Task: estimate the r2SCAN meta-GGA result for HfAs2 (Pnma).
Answer: rigidity modulus 80 GPa and Young's modulus E 198 GPa

Task: estimate the r2SCAN+rVV10 result for Cs2NaCo(CN)6 (Fm-3m).
Answer: rigidity modulus 8 GPa and Young's modulus E 21 GPa

Q: What does DFT (PBE) give for BaMg2Pb2 (P4/nmm)?
A: The rigidity modulus is 17 GPa and the Young's modulus E is 43 GPa.

Task: estimate the r2SCAN meta-GGA result for Pd2Sn (Pnma).
Answer: rigidity modulus 22 GPa and Young's modulus E 63 GPa

Q: What does r2SCAN+rVV10 give for KTlO2 (R-3m)?
A: The rigidity modulus is 36 GPa and the Young's modulus E is 95 GPa.

As measured, CrN (Fm-3m) has a Young's modulus of 400 GPa (298 K).
Task: estimate the DFT (PBE) result for CrN (P63mc).
Answer: rigidity modulus 209 GPa and Young's modulus E 503 GPa

Task: estimate the DFT (PBE) result for AlB2-type CaB2.
Answer: rigidity modulus 105 GPa and Young's modulus E 245 GPa

Q: What does r2SCAN+rVV10 give for EuHgSn (P63mc)?
A: The rigidity modulus is 32 GPa and the Young's modulus E is 79 GPa.